Simulation summary

Within evGW0@r2SCAN, Cd1 Mg1 S1 Te1 [Pm, monoclinic] (+5.4% shear strain between [001] and [010]) is found to have a calculated direct gap Eg,dir of 2.314 eV. chalcopyrite ZnGeAs2 [I-42d] (at 2 GPa) was studied in PBEsol, where its calculated direct gap Eg,dir equals 0.314 eV. In experiments on ZnGeAs2 (chalcopyrite, I-42d) at ambient pressure, the band gap is 1.15 eV (300 K).